Simulation summary

According to r2SCAN+D4, Mg2SeS3 (space group Pm) (remark: doubtful: it includes the strain energy of another functional's geometry) has an enthalpy of mixing ΔH_mix from the R-3m end members MgSe2 and MgS2 of 15.83 meV/atom.